Computed values

* SrAlSi2 (space group P-3m1): GGA-PBEsol stiffness matrix element C33 82.62 GPa, stiffness matrix element C44 42.15 GPa, Voigt-Reuss-Hill Poisson ratio ν_VRH 0.253
* hexagonal Ni1 P2 Zr2 (space group #194), (10-10) face, 13.0 Å film: SevenNet-0 (machine-learned potential) surface formation energy 1.73 J m⁻²
* cubic Ir1 Ru1 Sc1 Zr1 (space group #216): r2SCAN+SOC (remark: doubtful) mean magnitude of the group velocity on the Fermi surface 3.408 10⁵ m/s
* tetragonal Al2 Sc1 Si1 (space group #119), neutral vacancy on the scandium sublattice, 36-atom cell: HSEsol DOS near EF (about ±0.4 eV) 0.300 states/eV per atom